First-principles data

DFT-r2SCAN gives the (101̄0) LaRh₆Ge₄ surface in P6̄m2, #187 (half a plane of La termination above 2 Rh and, on the other side, half a plane of La termination above Rh) a mean surface energy of 1.85 J/m² and a mean tensile surface stress averaged over directions of 2.0 N/m.

DFT-r2SCAN predicts that Ru in dilute solid solution in V₅Ge₃ in I4/mcm, #140 (remark: it replaces V; with a chemical potential of -0.67 eV for the replaced atom) has a heat of solution from its element of -0.52 eV.